DFT results

| Crystal | Space group | experiment | Theory | Result |
|---|---|---|---|---|
| wurtzite AlAs | P63mc | AlAs (F-43m): density = 3.729 g/cm³ (300 K), cohesive energy = 178.9 kcal/mol | r2SCAN meta-GGA | density 3.70 g cm⁻³; formation energy with respect to competing phases 6 meV per atom; cohesive energy E_c 3.85 eV per atom |
| Mg4ZnO5 | I4/m | - | r2SCAN+rVV10 | mean atomic volume 9 Å³ per atom |